r2SCAN gives As2 La2 Mn1 Se1 [Pmmn] a magnetic moment per atom of 0.00 μB per atom.

r2SCAN gives Ni₃SnB (nickel tin boride) [Pm3̄m] a magnetic moment per atom of 0.00 μB per atom.

r²SCAN+U gives LiFeF₄ (lithium iron fluoride) [Pnc2] a magnetic moment per atom of 0.00 μB per atom.

r2SCAN gives C15b CaMgNi₄ a magnetic moment per atom of 0.23 μB per atom.

r²SCAN+rVV10 gives Cs2Ag2GeS4 [Fddd] a magnetic moment per atom of 0.00 μB per atom.

r²SCAN+rVV10 predicts that SrBiCuS₃ (strontium bismuth copper sulfide) [Cmcm] has a magnetic moment per atom of 0.00 μB per atom.

r2SCAN predicts that Al1 Ba3 Cl1 O4 [I4/mcm] has a magnetic moment per atom of 0.00 μB per atom.

PBE predicts that Cl4 Cs3 Gd1 I2 [C2/c] has a magnetic moment per atom of 0.70 μB per atom.

r2SCAN predicts that Fe₂RhSi (iron rhodium silicide) [R3̄m] has a magnetic moment per atom of 1.32 μB per atom.

r2SCAN predicts that Ti₅Nb₂B₁₂ (titanium niobium boride) [Immm] has a magnetic moment per atom of 0.00 μB per atom.

r2SCAN predicts that VCoB2 [Amm2] (remark: the magnetic order is undecided) has a magnetic moment per atom of 0.38 μB per atom.

r2SCAN gives Li₂MnF₆ (lithium manganese fluoride) [I4₁/amd] (remark: the magnetic order is undecided) a magnetic moment per atom of 0.00 μB per atom.

r2SCAN predicts that K₂PbPdF₆ (potassium lead palladium fluoride) [Fm3̄m] has a magnetic moment per atom of 0.00 μB per atom.

r²SCAN+rVV10 gives RbLiCrO₄ (rubidium lithium chromium oxide) [P6₃] a magnetic moment per atom of 0.00 μB per atom.

r2SCAN predicts that the Ti-Mn-Ni-Ga compound TiMnNi₂Ga₂ [P6₃/mmc] has a magnetic moment per atom of 0.41 μB per atom.

PBE gives NH4F [P63mc] a magnetic moment per atom of 0.00 μB per atom.

r2SCAN predicts that YBiThO₆ (yttrium bismuth thorium oxide) [P1] has a magnetic moment per atom of 0.00 μB per atom.

PBE predicts that LiMgRh₂B (lithium magnesium rhodium boride) [P4/mbm] has a magnetic moment per atom of 0.00 μB per atom.

r2SCAN predicts that LiEuAs (lithium europium arsenide) [P6̄2m] has a magnetic moment per atom of 2.33 μB per atom.

r²SCAN+U predicts that KTiF3 [Pnma] has a magnetic moment per atom of 0.00 μB per atom.

HSE06 predicts that LiBiS2 [R-3m] has a magnetic moment per atom of 0.00 μB per atom.

PBEsol predicts that As1 Rh1 Ru1 Si1 [Pmn2₁] has a magnetic moment per atom of 0.00 μB per atom.

r2SCAN gives the Cs-Au-Ga compound Cs₃Au₄Ga [Pmmn] a magnetic moment per atom of 0.00 μB per atom.

r2SCAN predicts that PbHfS₃ (lead hafnium sulfide) [Pnma] has a magnetic moment per atom of 0.00 μB per atom.